Calculations on an O atom (bonded to 2 In and 1 Zn; 3.13 Å from the defect) at an O vacancy (charge 0; the missing O was bonded to 3 In and 1 Zn; nearest metals In at 1.7 Å, Zn at 1.8 Å, In at 2.1 Å, In at 2.6 Å and Zn at 3.5 Å) in amorphous indium gallium zinc oxide with an atomic ratio of In:Ga:Zn = 2:1:2 with HSE06 on r2SCAN geometries (remark: such values missed their lab check; a learned potential made the glass) yield a ¹⁷O NMR quadrupolar coupling parameter C_Q of 3.37 MHz.
Calculations on an O atom (bonded to 3 In at 2.08 to 2.12 Å) in amorphous In-Ga oxide (In:Ga = 3:1) (defect-free, quenched sample 5) with HSE06 on r2SCAN geometries (remark: such values missed their lab check; a learned potential made the glass) yield a ¹⁷O NMR quadrupolar coupling parameter C_Q of 4.20 MHz.
With HSE06 on r2SCAN geometries, we obtain for an O atom (bonded to 1 In and 2 Ga at 1.83 to 2.27 Å) in amorphous indium gallium zinc oxide with an atomic ratio of In:Ga:Zn = 1:4:1 (non-defective cell, melt-quench realization 5) (remark: such values missed their lab check; a learned potential made the glass) a ¹⁷O NMR quadrupolar coupling parameter C_Q of 5.65 MHz.
With DFT-r2SCAN, we obtain for an O atom (bonded to 2 In and 2 Zn; 3.20 Å from the defect) at an O vacancy (charge +2; the missing O was bonded to 2 In and 1 Zn; nearest metals In at 2.1 Å, Zn at 2.2 Å, In at 2.3 Å, Zn at 2.6 Å and Zn at 3.2 Å) in amorphous indium zinc oxide with an atomic In:Zn ratio of 1:2 (remark: such values missed their lab check; a learned potential made the glass) a ¹⁷O NMR quadrupolar coupling parameter C_Q of -4.16 MHz and an EFG tensor asymmetry of 0.23.
With DFT-r2SCAN, we obtain for an O atom (bonded to 1 In and 2 Ga at 1.82 to 2.15 Å) in amorphous indium gallium oxide with an atomic In:Ga ratio of 2:1 (non-defective cell, melt-quench realization 3) (remark: such values missed their lab check; a learned potential made the glass) a ¹⁷O NMR quadrupolar coupling parameter C_Q of 5.77 MHz and an EFG tensor asymmetry of 0.65.
Calculations on an O atom (neighbours In at 2.02 Å (which has 5 O), In at 2.13 Å (5 O), In at 2.15 Å (5 O); 3.08 Å from the defect) at interstitial H (charge -1; as H on metal; nearest metals Zn at 1.8 Å, In at 1.8 Å, Zn at 3.2 Å, Ga at 3.4 Å and Ga at 3.7 Å) in amorphous indium gallium zinc oxide with an atomic ratio of In:Ga:Zn = 4:1:1 with DFT-r2SCAN (remark: such values missed their lab check; a learned potential made the glass; usually not the lowest form at this charge; includes a lasting rearrangement of the glass) yield a ¹⁷O NMR quadrupolar coupling parameter C_Q of 5.63 MHz and an EFG tensor asymmetry of 0.33.
Calculations on an O atom (bonded to 4 In; 3.62 Å from the defect) at an O vacancy holding one H (charge -1; as H on metal; the missing O was bonded to 3 In; nearest metals In at 1.7 Å, In at 1.9 Å, In at 2.2 Å, In at 3.3 Å and In at 3.7 Å) in amorphous indium zinc oxide with an atomic In:Zn ratio of 2:1 with LAK on r2SCAN geometries (remark: such values missed their lab check; a learned potential made the glass; it may ionize in a larger cell; metals trap two of the electrons, and in HSE06 such forms are almost never as stable as charge +1) yield a ¹⁷O NMR quadrupolar coupling parameter C_Q of 2.07 MHz.
With LAK on r2SCAN geometries, we obtain for an O atom (bonded to 2 Ga; 2.62 Å from the defect) at an O vacancy (charge +2; the missing O was bonded to 3 Ga; nearest metals Ga at 1.9 Å, Ga at 2.1 Å, Ga at 2.4 Å, Ga at 3.5 Å and Ga at 3.5 Å) in a-Ga2O3 (remark: such values missed their lab check; a learned potential made the glass) a ¹⁷O NMR quadrupolar coupling parameter C_Q of 5.39 MHz.
Calculations on an O atom (bonded to 4 Zn; 2.86 Å from the defect) at an O vacancy holding one H (charge +1; as H on metal; the missing O was bonded to 2 In and 2 Zn; nearest metals Zn at 2.0 Å, In at 2.2 Å, Zn at 2.3 Å, In at 2.4 Å and In at 2.8 Å) in amorphous indium zinc oxide with an atomic In:Zn ratio of 1:5 with LAK on r2SCAN geometries (remark: such values missed their lab check; a learned potential made the glass; the sign means little, as η is near 1) yield a ¹⁷O NMR quadrupolar coupling parameter C_Q of -2.16 MHz.
Calculations on an O atom (bonded to 3 Ga; to 2 Ga and 1 Zn without the defect; 3.83 Å from the defect) at an O vacancy holding one H (charge -1; as H on metal; the missing O was bonded to 2 Ga and 1 Zn; nearest metals Ga at 1.4 Å, Ga at 1.8 Å, Zn at 2.8 Å, Ga at 3.2 Å and Ga at 3.3 Å) in amorphous gallium zinc oxide with an atomic Ga:Zn ratio of 5:1 with LAK on r2SCAN geometries (remark: such values missed their lab check; a learned potential made the glass; metals trap two of the electrons; the sign means little, as η is near 1) yield a ¹⁷O NMR quadrupolar coupling parameter C_Q of 4.76 MHz.
With HSE06 on r2SCAN geometries, we obtain for an O atom (bonded to 2 In and 2 Ga; 3.67 Å from the defect) at an O vacancy (charge 0; the missing O was bonded to 2 In and 2 Ga; nearest metals Ga at 1.3 Å, In at 1.9 Å, In at 2.2 Å, Ga at 2.6 Å and Ga at 3.6 Å) in amorphous indium gallium oxide with an atomic In:Ga ratio of 1:1 (remark: such values missed their lab check; a learned potential made the glass) a ¹⁷O NMR quadrupolar coupling parameter C_Q of -2.42 MHz.
With DFT-r2SCAN, we obtain for an O atom (bonded to 2 Ga and 1 Zn; 3.08 Å from the defect) at interstitial H (charge -1; as H on metal; nearest metals Zn at 1.7 Å, Zn at 1.7 Å, Zn at 3.2 Å, Ga at 3.3 Å and Ga at 3.3 Å) in amorphous Ga-Zn oxide (Ga:Zn = 1:1) (remark: such values missed their lab check; a learned potential made the glass; usually not the lowest form at this charge) a ¹⁷O NMR quadrupolar coupling parameter C_Q of -4.82 MHz and an EFG tensor asymmetry of 0.49.
Calculations on an O atom (bonded to 3 In and 1 Zn at 2.13 to 2.23 Å) in amorphous indium gallium zinc oxide with an atomic ratio of In:Ga:Zn = 2:3:1 (non-defective cell, melt-quench realization 5) with DFT-r2SCAN (remark: such values missed their lab check; a learned potential made the glass) yield a ¹⁷O NMR quadrupolar coupling parameter C_Q of 2.67 MHz and an EFG tensor asymmetry of 0.27.
With DFT-r2SCAN, we obtain for an O atom (neighbours In at 2.07 Å (which has 4 O), In at 2.14 Å (5 O), In at 2.19 Å (6 O), In at 2.25 Å (5 O); 2.76 Å from the defect) at interstitial H (charge -1; as H on metal; nearest metals In at 1.9 Å, In at 2.8 Å, In at 2.8 Å, In at 3.1 Å and In at 3.5 Å) in amorphous In2O3 (remark: such values missed their lab check; a learned potential made the glass; usually not the lowest form at this charge) a ¹⁷O NMR quadrupolar coupling parameter C_Q of -2.67 MHz and an EFG tensor asymmetry of 0.74.
Calculations on an O atom (bonded to 1 In and 2 Ga; 3.86 Å from the defect) at an O vacancy holding two H (charge +2; as one H on metal and a hydroxyl; the missing O was bonded to 1 In and 2 Ga; nearest metals Ga at 1.8 Å, Ga at 1.9 Å, In at 2.3 Å, Ga at 3.1 Å and Ga at 3.3 Å) in amorphous In-Ga oxide (In:Ga = 1:5) with LAK on r2SCAN geometries (remark: such values missed their lab check; a learned potential made the glass) yield a ¹⁷O NMR quadrupolar coupling parameter C_Q of 5.88 MHz.
Calculations on an O atom (bonded to 3 In and 1 Ga; 3.88 Å from the defect) at interstitial H (charge +1; as a hydroxyl; nearest metals Zn at 2.3 Å, In at 2.4 Å, In at 2.6 Å, In at 2.7 Å and In at 3.5 Å) in amorphous indium gallium zinc oxide with an atomic ratio of In:Ga:Zn = 3:2:1 with LAK on r2SCAN geometries (remark: such values missed their lab check; a learned potential made the glass) yield a ¹⁷O NMR quadrupolar coupling parameter C_Q of 3.24 MHz.
Calculations on an O atom (bonded to 1 In and 2 Ga; 2.62 Å from the defect) at an O vacancy with one H 2.9 Å away (charge -1; as H on metal; the missing O was bonded to 3 In; the metals nearest to the vacant site are In at 1.9 Å, In at 1.9 Å, In at 2.0 Å, Zn at 2.9 Å and Ga at 3.5 Å) in amorphous InGaZnO4 cooled from the melt at 3 K/ps with HSE06 on r2SCAN geometries (remark: such values missed their lab check; a learned potential made the glass; metals trap two of the electrons, and in HSE06 such forms are almost never as stable as charge +1; includes a lasting rearrangement of the glass) yield a ¹⁷O NMR quadrupolar coupling parameter C_Q of 5.54 MHz.
Calculations on an O atom (bonded to 2 In and 1 Ga; 2.55 Å from the defect) at an O vacancy holding one H (charge +1; as H on metal; the missing O was bonded to 1 In, 1 Ga and 1 Zn; nearest metals Ga at 1.8 Å, Zn at 2.0 Å, In at 2.2 Å, In at 3.3 Å and In at 3.7 Å) in amorphous indium gallium zinc oxide with an atomic ratio of In:Ga:Zn = 10:1:1 with LAK on r2SCAN geometries (remark: such values missed their lab check; a learned potential made the glass; the structure isn't a minimum in HSE06) yield a ¹⁷O NMR quadrupolar coupling parameter C_Q of 4.35 MHz.
Calculations on an O atom (bonded to 1 In and 2 Ga; 3.30 Å from the defect) at an O vacancy with one H 2.6 Å away (charge -1; as H on metal; the missing O was bonded to 3 In; the metals nearest to the vacant site are In at 1.7 Å, In at 1.8 Å, In at 2.3 Å, In at 3.1 Å and Ga at 3.4 Å) in amorphous In-Ga-Zn oxide (In:Ga:Zn = 2:1:1) with LAK on r2SCAN geometries (remark: such values missed their lab check; a learned potential made the glass; it may ionize in a larger cell; metals trap two of the electrons, and in HSE06 such forms are almost never as stable as charge +1) yield a ¹⁷O NMR quadrupolar coupling parameter C_Q of 4.18 MHz.
With DFT-r2SCAN, we obtain for an O atom (bonded to 4 In; 2.64 Å from the defect) at an O vacancy (charge +2; the missing O was bonded to 3 In and 1 Zn; nearest metals In at 2.5 Å, In at 2.6 Å, Zn at 2.7 Å, In at 2.9 Å and In at 3.4 Å) in amorphous indium gallium zinc oxide with an atomic ratio of In:Ga:Zn = 3:1:1 (remark: such values missed their lab check; a learned potential made the glass) a ¹⁷O NMR quadrupolar coupling parameter C_Q of -1.07 MHz and an EFG tensor asymmetry of 0.65.
Calculations on an O atom (bonded to 2 In and 2 Zn; 3.95 Å from the defect) at interstitial H (charge +1; as a hydroxyl; nearest metals In at 2.6 Å, In at 2.7 Å, In at 2.8 Å, Zn at 3.0 Å and In at 3.1 Å) in amorphous indium zinc oxide with an atomic In:Zn ratio of 1:1 with DFT-r2SCAN (remark: such values missed their lab check; a learned potential made the glass) yield a ¹⁷O NMR quadrupolar coupling parameter C_Q of -2.07 MHz and an EFG tensor asymmetry of 0.49.
With LAK on r2SCAN geometries, we obtain for an O atom (bonded to 4 In; 3.56 Å from the defect) at an O vacancy holding one H (charge +1; as H on metal; the missing O was bonded to 3 In and 1 Zn; nearest metals In at 1.8 Å, In at 2.0 Å, Zn at 2.2 Å, In at 2.4 Å and In at 3.4 Å) in amorphous In-Zn oxide (In:Zn = 5:1) (remark: such values missed their lab check; a learned potential made the glass; includes a lasting rearrangement of the glass) a ¹⁷O NMR quadrupolar coupling parameter C_Q of -1.14 MHz.
Calculations on an O atom (bonded to 2 In and 2 Zn; 3.31 Å from the defect) at interstitial H (charge -1; as a hydroxyl; nearest metals In at 2.5 Å, Zn at 2.5 Å, Zn at 2.6 Å, Zn at 2.6 Å and Zn at 2.7 Å) in amorphous In-Zn oxide (In:Zn = 1:3) with DFT-r2SCAN (remark: such values missed their lab check; a learned potential made the glass; it may ionize in a larger cell; metals trap two of the electrons, and in HSE06 such forms are almost never as stable as charge +1; includes a lasting rearrangement of the glass) yield a ¹⁷O NMR quadrupolar coupling parameter C_Q of 2.74 MHz and an EFG tensor asymmetry of 0.08.
Calculations on an O atom (bonded to 1 Ga and 2 Zn at 1.81 to 1.93 Å) (the higher in coupling of 2 such) in amorphous gallium zinc oxide with an atomic Ga:Zn ratio of 1:2 (non-defective cell, melt-quench realization 7) with DFT-r2SCAN (remark: such values missed their lab check; a learned potential made the glass) yield a ¹⁷O NMR quadrupolar coupling parameter C_Q of 4.91 MHz and an EFG tensor asymmetry of 0.29.
Calculations on an O atom (bonded to 2 In and 2 Zn; 2.81 Å from the defect) at interstitial H (charge -1; as H on metal; nearest metals Zn at 1.7 Å, Ga at 1.8 Å, In at 2.6 Å, Ga at 3.0 Å and Zn at 3.0 Å) in amorphous indium gallium zinc oxide with an atomic ratio of In:Ga:Zn = 2:1:3 with LAK on r2SCAN geometries (remark: such values missed their lab check; a learned potential made the glass; usually not the lowest form at this charge) yield a ¹⁷O NMR quadrupolar coupling parameter C_Q of -3.10 MHz.
With HSE06 on r2SCAN geometries, we obtain for an O atom (bonded to 3 Ga at 1.85 to 1.99 Å) in amorphous indium gallium oxide with an atomic In:Ga ratio of 1:2 (non-defective cell, melt-quench realization 3) (remark: such values missed their lab check; a learned potential made the glass) a ¹⁷O NMR quadrupolar coupling parameter C_Q of 4.72 MHz.
Calculations on an O atom (bonded to 1 Ga and 2 Zn at 1.85 to 2.05 Å) in amorphous Ga-Zn oxide (Ga:Zn = 1:5) (defect-free, quenched sample 4) with HSE06 on r2SCAN geometries (remark: such values missed their lab check; a learned potential made the glass) yield a ¹⁷O NMR quadrupolar coupling parameter C_Q of 4.28 MHz.
With HSE06 on r2SCAN geometries, we obtain for an O atom (bonded to 1 In, 1 Ga and 2 Zn; 2.91 Å from the defect) at an O vacancy (charge +2; the missing O was bonded to 2 In, 1 Ga and 1 Zn; nearest metals In at 2.0 Å, Ga at 2.1 Å, In at 2.6 Å, Zn at 2.8 Å and Zn at 3.2 Å) in amorphous indium gallium zinc oxide with an atomic ratio of In:Ga:Zn = 3:1:2 (remark: such values missed their lab check; a learned potential made the glass; includes a lasting rearrangement of the glass) a ¹⁷O NMR quadrupolar coupling parameter C_Q of 3.73 MHz.
Calculations on an O atom (bonded to 1 Ga and 3 Zn; 2.70 Å from the defect) at an O vacancy holding one H (charge +1; as H on metal; the missing O was bonded to 1 Ga and 3 Zn; nearest metals Ga at 1.7 Å, Zn at 2.0 Å, Zn at 2.1 Å, Zn at 2.6 Å and Zn at 3.4 Å) in amorphous indium gallium zinc oxide with an atomic ratio of In:Ga:Zn = 1:3:6 with LAK on r2SCAN geometries (remark: such values missed their lab check; a learned potential made the glass; the sign means little, as η is near 1) yield a ¹⁷O NMR quadrupolar coupling parameter C_Q of -2.19 MHz.
With HSE06 on r2SCAN geometries, we obtain for an O atom (bonded to 1 In, 1 Ga and 2 Zn at 1.85 to 2.23 Å) in amorphous indium gallium zinc oxide with an atomic ratio of In:Ga:Zn = 1:1:2 (non-defective cell, melt-quench realization 7) (remark: such values missed their lab check; a learned potential made the glass) a ¹⁷O NMR quadrupolar coupling parameter C_Q of -3.29 MHz.
Calculations on an O atom (bonded to 1 In, 1 Ga and 1 Zn; 3.12 Å from the defect) at interstitial H (charge -1; as H on metal; nearest metals Ga at 1.6 Å, Ga at 2.7 Å, Zn at 2.7 Å, Zn at 3.0 Å and Zn at 3.3 Å) in amorphous In-Ga-Zn oxide (In:Ga:Zn = 1:2:1) with DFT-r2SCAN (remark: such values missed their lab check; a learned potential made the glass; usually not the lowest form at this charge) yield a ¹⁷O NMR quadrupolar coupling parameter C_Q of 4.93 MHz and an EFG tensor asymmetry of 0.49.